| Formula | Space group | System | Method | Remark | Result | measured |
|---|---|---|---|---|---|---|
| hexagonal NaMo3Se3 (sodium molybdenum selenide) | P63/m, #176 | (10-10)-oriented surface | r2SCAN+rVV10 | - | surface energy γ 0.29 J/m^2 | - |
| Ti3Te7 | Pmmn | - | r2SCAN+D4 | with spin-orbit coupling | E_hull (compound itself excluded from the hull) 51 meV per atom | - |
| cubic antiperovskite Ni3GaN | - | - | r²SCAN | - | formation energy per atom -0.16 eV atom⁻¹ | - |
| triclinic GdY7Si8O28 | P1, #1 | - | r²SCAN | - | mean atomic volume 12.9 Å3/atom | - |
| monoclinic Ag5Hf2F13 (silver hafnium fluoride) | C2/m, #12 | - | r2SCAN+rVV10 | - | crystal density 6.68 g/cm^3; E_hull (compound itself excluded from the hull) 25 meV per atom; cohesive energy (E_coh) 4.69 eV atom⁻¹ | - |
| cubic Cs2SiF6 (cesium silicofluoride) | Fm-3m, #225 | - | r2SCAN+rVV10 | - | magnetic moment 0.00 μB/atom | - |
| Bi2Nb4O13 | Cmc21 | - | HSE06 | - | calculated smallest valence-to-conduction band separation at the same k-point 3.55 eV; calculated Eg (with SOC) 3.47 eV | - |
| monoclinic KBiNiO3 (potassium bismuth nickel oxide) | P21/m, #11 | (001)-oriented surface, ISPIN = 1 | r²SCAN | - | E_vac − E_VBM 2.68 eV | - |
| tetragonal Fe4CoAs4 (iron cobalt arsenide) | I4/m, #87 | - | r²SCAN | - | formation energy per atom -0.05 eV atom⁻¹ | - |
| rhombohedral Y2Zr5O13 (yttrium zirconium oxide) | R3, #146 | - | r²SCAN | - | G 97 GPa; Young's modulus 253 GPa | - |
| monoclinic Li2Al2TiSi3O12 | P21, #4 | - | HSE06 | - | calculated bandgap energy 6.30 eV | - |
| triclinic Ag3BiRu2(SO4)6 | P-1, #2 | - | r²SCAN | - | highest magnetic moment on any atom 0.62 μB; saturation magnetization 0.00 T; ferromagnetic stabilization energy relative to the lowest competing magnetic order -4 meV per magnetic atom | - |
| Co2TeO6 | R-3 | - | r2SCAN+U+rVV10 | - | mean atomic volume 10.8 Å3/atom | - |
| Sc2Ta2W3Re2 | I4/mmm | - | r²SCAN | - | compression modulus 164 GPa | - |
| ThSb3N | P21/m | - | r2SCAN+rVV10 | - | compression modulus 68 GPa | - |
| monoclinic Sc2Rh3Al9 intermetallic | C2/c, #15 | - | r2SCAN, from the Fermi surface | - | mean free-carrier plasma frequency ωpl 3.24 eV | - |
| monoclinic LaNi3Ge3 (lanthanum nickel germanide) | C2/m, #12 | (11-4)-oriented surface, ISPIN = 1 | r²SCAN | - | electron work function 4.17 eV | - |
| Y4Ir2N | Fd-3m | - | r²SCAN | - | magnetic moment 0.00 μB/atom | - |
| monoclinic SrBeI4 (strontium beryllium iodide) | P21/c, #14 | (010)-oriented surface | r2SCAN+rVV10 | - | surface energy γ 0.17 J/m^2 | - |
| tetragonal Nb5Tc4Ir intermetallic | P4/mmm, #123 | - | r²SCAN | - | G 100 GPa; Young's modulus 265 GPa | - |
| trigonal CsPd6S2 (cesium palladium sulfide) | P-3, #147 | - | r²SCAN | - | crystal density 7.02 g/cm^3; E_hull (compound itself excluded from the hull) 109 meV per atom; cohesive energy (E_coh) 3.81 eV atom⁻¹; density of states at the Fermi energy 0.89 per eV per atom | - |
| Lu2MgAl4Te4S6 | P-3m1 | - | HSE06+D3 | - | mean atomic volume 25.2 Å3/atom | - |
| GeAsSe | Pnna | - | r2SCAN+rVV10 | - | crystal density 4.88 g/cm^3; E_hull (compound itself excluded from the hull) -23 meV per atom; cohesive energy (E_coh) 3.48 eV atom⁻¹ | density 5.03 g/cm³ (X-ray density, X-ray diffraction) |
| rhombohedral HfTaC2 (hafnium tantalum carbide) | R-3m, #166 | (10-14)-oriented surface | RPBE | - | ΔE_C (RPBE) 3.17 eV | - |
| La3Se2F2 | R-3m | - | r²SCAN | - | γ (most stable face and termination) 0.63 J/m^2; electron work function for the energetically most favorable surface orientation and termination 1.49 eV | - |
| NaLa(CN2)2 | I422 | (101) surface | r²SCAN | - | E_vac − E_VBM 5.13 eV | - |
| hexagonal La3SnN (lanthanum tin nitride) | P63/mmc, #194 | - | r²SCAN | the magnetic order is undecided | highest magnetic moment on any atom 0.06 μB; saturation magnetization 0.03 T; magnitude of the spin polarization at the Fermi level 4 % | - |
| Ti17N18 | P3m1 | - | r2SCAN+rVV10 | - | magnetic moment 0.00 μB/atom | - |
| hexagonal BaCuGa intermetallic | P63/mmc, #194 | (20-23)-oriented surface | r²SCAN | - | surface energy γ 0.66 J/m^2 | - |
| orthorhombic Pa2CuAu3 intermetallic | Fmmm, #69 | - | r²SCAN | - | mean atomic volume 20.1 Å3/atom | - |
| trigonal Co5Al4P2 (cobalt aluminum phosphide) | P-3m1, #164 | - | r²SCAN | - | crystal density 5.94 g/cm^3; E_hull (compound itself excluded from the hull) 135 meV per atom; cohesive energy (E_coh) 4.49 eV atom⁻¹; density of states at the Fermi energy 0.28 per eV per atom | - |
| cubic LaPd6ThS8 (lanthanum palladium thorium sulfide) | Pm-3, #200 | - | PBEsol | - | compression modulus 120 GPa | - |